First-principles data

Within HSE06 on r²SCAN geometries, a Zn atom (bonded to 4 O; 3.20 Å from the defect) at interstitial H (charge -1; as H on metal; nearest metals Zn at 1.6 Å, In at 1.9 Å, Zn at 2.7 Å, Zn at 2.8 Å and Zn at 2.8 Å) in amorphous indium zinc oxide with an atomic In:Zn ratio of 1:2 (remark: such values missed their lab check; a learned potential made the glass; the structure isn't a minimum in HSE06; usually not the lowest form at this charge) is found to have a ⁶⁷Zn quadrupolar coupling constant C_Q of -20.6 MHz. the reaction RhH(CO)4(g) → Rh(s) + 4 CO(g) + 1/2 H2(g) was studied in rev-vdW-DF2 (remark: this method missed its lab check, putting depositions too far uphill), where its ΔE_elec of reaction equals 2.29 eV, its ΔrG at 200 °C, pi = 1 bar for every gas equals -0.11 eV, its ΔrG at 300 °C, pi = 1 bar for every gas equals -0.57 eV and its ΔrG at 400 °C, pi = 1 bar for every gas equals -1.02 eV. Within r²SCAN + Boltzmann transport with electron-phonon scattering, intermetallic Ni2In3 (P-3m1) (remark: this method missed its lab check on Hall coefficients for a constant mean free path) is found to have a normal Hall coefficient at 295 K (low field along a, negative for n-type conduction) of 2.06 ×10⁻¹⁰ m³/C, a weak-field ordinary Hall constant at 295 K for a c-axis field (positive if hole-like) of 3.96 ×10⁻¹⁰ m³/C, an orientationally averaged weak-field ordinary Hall coefficient at 295 K of 2.69 ×10⁻¹⁰ m³/C and a 295 K Hall mobility calculated from directional means (phonon scattering only) of 38 cm²/Vs. Within LDA, monoclinic (P21/c) HfO2 with N on 9.38% of the anion sites and compensating vacancies on 4.69% of the O sites (stress-free, Hf32O55N6 cell) (remark: not checked against measurements) is found to have a shortest axis of the pseudocubic unit cell of 5.066 Å, an intermediate pseudocubic lattice parameter of 5.113 Å and a long-axis lattice parameter of the pseudocubic cell of 5.220 Å. The reaction [C5H7O2]* + Mo(MeCp)(CO)2(NO) → [C5H7O2]Mo(MeCp)(CO)(NO)* + CO (Mo(MeCp)(CO)2(NO) = dicarbonyl(methylcyclopentadienyl)(nitrosyl)molybdenum) at a full inhibitor layer of acetylacetone (enol) (bound by Hacac + NH2* → C5H7O2* + NH3; 3.4 per nm²), less one molecule per cell, on amorphous Si3N4 with surface densities of 4.3 NH2 and 4.3 NH per nm² (1.16 nm² cell) was studied in rev-vdW-DF2//r²SCAN+rVV10 (remark: not checked against measurements; an unconfirmed saddle; its edge-sharing tetrahedra may be unusually reactive; one patch of a glass that a learned potential made; the slab has a lower form), where its apparent activation energy relative to the separated reactants equals 0.95 eV and its energy barrier with respect to the adsorbed state equals 1.68 eV. Within r²SCAN + T-matrix and Boltzmann transport, a Li-on-In substitution (LiIn) in zinc-blende InP (charge -2, no free-carrier scattering) (remark: this method missed its lab check on dopants that give free carriers; the defect's scattering is probably a little low; the change in the bonds probably reaches beyond the atoms calculated) is found to have a defect concentration for a 10% reduction in lattice thermal conductivity at 300 K of 3.1e+18 per cm³ and a defect concentration for a 50% reduction in lattice thermal conductivity at 300 K of 4.2e+19 per cm³. thermal Ru ALD on Ru(0001) using CpRu(CO)2Me and N2O (doses: 10 Pa for 2 s then 100 Pa for 10 s, with 5 s purges) was studied in a mean-field microkinetic model on optB88-vdW//rev-vdW-DF2 (worse than guessing on published processes) (remark: this model missed its lab check; the model has no sink for the precursor's carbon, so any that stays limits growth), where its ALD window lower temperature limit, 50–400 °C scan equals 375 °C. Within HSE06 ΔSCF, a C atom (bonded to 1 H at 1.08 Å and 3 Si at 1.86 to 1.88 Å; bonded to the added H; 3.9 Å into the 4H-SiC from the interface at the Si face (0001) of 4H-SiC) (the lower in binding energy of 2 such) at a Si vacancy with added 4 H (charge 0; 3.2 Å into the 4H-SiC from the interface at the Si face (0001) of 4H-SiC) in a stack of SiO2/4H-SiC (polar faces) (remark: atoms' shifts narrowly missed their lab check; one small model of the interface) is found to have a change in the same atom's C 1s binding energy on introducing the defect of 0.02 eV.